Computed values

rev-vdW-DF2 gives Ag in place of one Sc atom 2.6 Å below the Al/Sc-terminated Al3Sc(111) surface a height of Ag above the clean surface's top atoms of -2.30 Å, a displacement of Ag from the lattice site of 0.29 Å, a distance from Ag to the nearest Al of 2.84 Å, a Bader charge of Ag of -0.81 e and a largest displacement of a host atom of 0.08 Å.

rev-vdW-DF2 predicts that the θ-CuAl2(001) slab with one Ag atom substituted at the Cu site 3.5 Å below its Al-terminated surface has a height of Ag above the clean surface's top atoms of -3.36 Å, a displacement of Ag from the lattice site of 0.11 Å, a distance from Ag to the nearest Cu of 2.54 Å, a distance from Ag to the nearest Al of 2.63 Å, a Bader charge of Ag of -1.99 e and a largest displacement of a host atom of 0.23 Å.

rev-vdW-DF2 gives substitutional Ag at a lattice site 0.7 Å below the stepped Rh(211) surface a height of Ag above the clean surface's top atoms of -0.31 Å, a displacement of Ag from the lattice site of 0.43 Å, a distance from Ag to the nearest Rh of 2.73 Å, a Bader charge of Ag of 0.03 e and a largest displacement of a host atom of 0.06 Å.

rev-vdW-DF2 predicts that Ag-substituted TaSi2(10-12) (Si-terminated, one Si → Ag, site depth 4.2 Å) has a height of Ag above the clean surface's top atoms of -4.06 Å, a displacement of Ag from the lattice site of 0.11 Å, a distance from Ag to the nearest Si of 2.56 Å, a distance from Ag to the nearest Ta of 2.75 Å, a Bader charge of Ag of -0.57 e and a largest displacement of a host atom of 0.26 Å.

rev-vdW-DF2 predicts that Ag in place of one Cu atom 4.1 Å below the Cu(111) surface has a height of Ag above the clean surface's top atoms of -4.10 Å, a displacement of Ag from the lattice site of 0.05 Å, a distance from Ag to the nearest Cu of 2.59 Å, a Bader charge of Ag of -0.18 e and a largest displacement of a host atom of 0.12 Å.

rev-vdW-DF2 gives Ag-substituted CoAl(110) (one Al replaced in the terminating Al/Co plane) a height of Ag above the clean surface's top atoms of 0.27 Å, a displacement of Ag from the lattice site of 0.27 Å, a distance from Ag to the nearest Co of 2.58 Å, a distance from Ag to the nearest Al of 2.83 Å, a Bader charge of Ag of -0.30 e and a largest displacement of a host atom of 0.08 Å.

rev-vdW-DF2 gives Ag in place of one Ru atom 2.1 Å below the Ru(0001) surface a height of Ag above the clean surface's top atoms of -2.07 Å, a displacement of Ag from the lattice site of 0.01 Å, a distance from Ag to the nearest Ru of 2.68 Å, a Bader charge of Ag of -0.10 e and a largest displacement of a host atom of 0.09 Å.

rev-vdW-DF2 gives Ag-doped W(100) (one substitutional Ag in the topmost layer) a height of Ag above the clean surface's top atoms of 0.31 Å, a displacement of Ag from the lattice site of 0.40 Å, a distance from Ag to the nearest W of 2.87 Å, a Bader charge of Ag of -0.33 e and a largest displacement of a host atom of 0.27 Å.

rev-vdW-DF2 predicts that Ag in place of one Si atom 0.5 Å below the Si-terminated tetragonal WSi2(112) surface has a height of Ag above the clean surface's top atoms of 0.10 Å, a displacement of Ag from the lattice site of 0.62 Å, a distance from Ag to the nearest Si of 2.57 Å, a distance from Ag to the nearest W of 2.89 Å, a Bader charge of Ag of -0.18 e and a largest displacement of a host atom of 0.16 Å.

rev-vdW-DF2 predicts that substitutional Ag at a lattice site 2.2 Å below the stepped Ir(211) surface has a height of Ag above the clean surface's top atoms of -2.30 Å, a displacement of Ag from the lattice site of 0.05 Å, a distance from Ag to the nearest Ir of 2.69 Å, a Bader charge of Ag of 0.17 e and a largest displacement of a host atom of 0.06 Å.

rev-vdW-DF2 gives Ag in place of one Ir atom 0.3 Å below the Al/Ir-terminated IrAl(110) surface a height of Ag above the clean surface's top atoms of 0.09 Å, a displacement of Ag from the lattice site of 0.34 Å, a distance from Ag to the nearest Al of 2.71 Å, a distance from Ag to the nearest Ir of 2.94 Å, a Bader charge of Ag of -0.65 e and a largest displacement of a host atom of 0.11 Å.